Simulation summary

## HfZrAu2Al2 in Amm2
DFT-LDA results
remark: doubtful: it includes the strain energy of another functional's geometry
energy of mixing from ZrAuAl and HfAuAl in the P-6m2 structure: -13.06 meV/atom